intermetallic Sc2Cu9Ga (P4/mmm, tetragonal) / LDA (remark: doubtful: it includes the strain energy of another functional's geometry) / formation energy: -0.03 eV/atom
nickel germanide (NiGe2) (Cmce, orthorhombic), -1% biaxial strain parallel to (010) / PBEsol (remark: doubtful) / elastic strain energy: 2.318 meV/atom